ordered Ga$_{0.5}$Al$_{0.5}$BSb$_{2}$ in Pmm2, #25, (001) in-plane biaxial strain of +2% by PBE0+SOC → theoretical band gap 0.95 eV
HfGe3O8 in Cmmm by DFT-LDA → volume 10.0 Å³/atom
Fe$_{6}$SiGe$_{2}$ in P-62m, #189 by HSE12 (remark: doubtful: it relaxed to a cell whose proportions differ from the given one's by over 8%) → theoretical band gap 0.00 eV
vanadium phosphide in P-6m2, #187 by PET-OMAD-S (machine-learned potential) → shear modulus (Hill average) 127.1 GPa, Young's modulus (Hill average) 308.2 GPa, elastic constant C11 261.5 GPa, elastic constant C12 89.00 GPa, elastic constant C13 139.3 GPa, elastic constant C33 421.5 GPa